DFT results

BaGa2O3S [Imm2] by r2SCAN meta-GGA => formation energy -2.19 eV/atom
rhombohedral BeCoF6 [R-3, rhombohedral] by r2SCAN meta-GGA => formation energy -2.34 eV/atom